{"formula": "MgCd(BF4)F3", "sg": "R-3", "xc": "r2SCAN+rVV10", "shear modulus [GPa]": 23, "Young's modulus [GPa]": 55}